Zr4Al2CO (P-3m1, trigonal) / MACE-MPA-0 (machine-learned potential) / VRH shear modulus G: 65.69 GPa / Young's modulus E in the Hill approximation: 168.0 GPa / c11: 212.3 GPa / c12: 87.55 GPa / c13: 90.07 GPa / c33: 181.2 GPa
AlGa2Sb3 (Imm2, orthorhombic), at p = 8 GPa / DFT (PBEsol) / VRH shear modulus G: 31.08 GPa / Young's modulus E in the Hill approximation: 83.34 GPa / Poisson's ratio (Hill): 0.340 / longitudinal sound velocity v_l (polycrystalline): 4.735 km/s / shear sound speed (polycrystalline): 2.329 km/s
Mg4ZrSnSi2N8 (P1, triclinic) / PET-OMAD-S (machine-learned potential) / VRH shear modulus G: 70.29 GPa / Young's modulus E in the Hill approximation: 180.7 GPa
Al4As3Sb (Cm, monoclinic) / MACE-MPA-0 (machine-learned potential) / VRH shear modulus G: 31.75 GPa / Young's modulus E in the Hill approximation: 82.94 GPa